Calculated properties

| Formula | Case | Method | Remark | Second-order elastic constant C11 [GPa] | Second-order elastic constant C22 [GPa] | Second-order elastic constant C33 [GPa] | Second-order elastic constant C23 [GPa] | Second-order elastic constant C13 [GPa] | Second-order elastic constant C12 [GPa] |
|---|---|---|---|---|---|---|---|---|---|
| Y- and V-codoped o-ZrO₂ (Pca2₁), Y at 6.25% and V at 6.25% of the cation sublattice | stress-free, one quasi-random Zr28Y2V2O64 cell, single domain, axis 1 the long one and 3 along the polarization as counted from fluorite | r2SCAN+rVV10 | not checked against measurements | 281 | 334 | 367 | 114 | 92 | 104 |
| orthorhombic Pca2_1 HfO₂:Mg (3.12% of cation sites) with compensating vacancies on 1.56% and additional uncompensated vacancies on 1.56% of the O sites | stress-free, one quasi-random Hf31MgO62 cell, single domain, axis 1 the long one and 3 along the polarization as counted from fluorite | r2SCAN | not checked against measurements | 367 | 394 | 395 | 129 | 108 | 140 |
| La-substituted polar orthorhombic Hf₀.₂₅Zr₀.₇₅O₂ with La on 12.5% of cation sites and 3.12% of the O sites vacant to compensate it | stress-free, one quasi-random Zr21Hf7La4O62 cell, single domain, axis 1 the long one and 3 along the polarization as counted from fluorite | r2SCAN+rVV10 | not checked against measurements; the polar phase is strongly distorted | 303 | 376 | 365 | 136 | 104 | 124 |
| Gd,Si-codoped polar orthorhombic (Pca2_1) Hf₀.₅Zr₀.₅O₂ with Gd on 12.5% and Si on 6.25% of the cation sites and compensating vacancies on 3.12% of the O sites | stress-free, one quasi-random Hf13Zr13Gd4Si2O62 cell, single domain, axis 1 the long one and 3 along the polarization as counted from fluorite | LDA | not checked against measurements; a more distorted form of the stress-free polar phase is lower | 327 | 367 | 352 | 127 | 116 | 137 |